DFT results

Crystal, Symmetry, System, Theory, Hole density-of-states effective mass (HSE06) [m₀]
chalcopyrite GaAlAs2, I-42d, -, "HSE06 with spin-orbit coupling where it matters, at 300 K", 0.74
triclinic Ga3Cu3Si5P8S4, P1, -, "HSE06 with spin-orbit coupling where it matters, at 300 K", 2.17
orthorhombic BeZnTe2, Pna21, carriers: holes, "HSE06 with spin-orbit coupling where it matters, at 300 K", 0.41
CdGa2P4H4, I-4, -, "HSE06 with spin-orbit coupling where it matters, at 300 K", 0.88